1. monoclinic Cr3Se4 [C2/m], on the lattice of Ni3Se4: PBEsol mean nearest-neighbour distance 2.405 angstrom, Cr-site bond distance averaged over the first neighbor shell 2.474 angstrom
2. orthorhombic WTaIrPt [Pmm2], at 8 GPa: r²SCAN near-Fermi-level density of states (DOS, window half-width ≈ 0.2 eV) 0.620 states/eV per atom, ⟨v_F⟩ 4.474 10⁵ m/s